Simulation summary

When MnCoIrGa [F-43m] is calculated with r2SCAN, the elastic tensor component C11 is 246 GPa, the elastic tensor component C12 is 158 GPa and the elastic tensor component C44 is 133 GPa.

We ran r2SCAN on LaB3O6 [P2_1/c] and found that its elastic tensor component C11 is 372 GPa, its elastic tensor component C12 is 71.4 GPa, its elastic tensor component C13 is 103 GPa, its elastic tensor component C22 is 380 GPa, its elastic tensor component C23 is 107 GPa and its elastic tensor component C33 is 330 GPa.

When Mo2PdPt3 [Pmm2] is calculated with r2SCAN, the elastic tensor component C11 is 482 GPa, the elastic tensor component C12 is 226 GPa, the elastic tensor component C13 is 128 GPa, the elastic tensor component C22 is 420 GPa, the elastic tensor component C23 is 215 GPa and the elastic tensor component C33 is 497 GPa.

We ran r2SCAN+rVV10 on SrCaMnSe3 [Cmcm] (remark: elastically unstable) and found that its elastic tensor component C11 is 92.8 GPa, its elastic tensor component C12 is 30.9 GPa, its elastic tensor component C13 is 19.4 GPa, its elastic tensor component C22 is 68.9 GPa, its elastic tensor component C23 is 17.0 GPa and its elastic tensor component C33 is 55.6 GPa.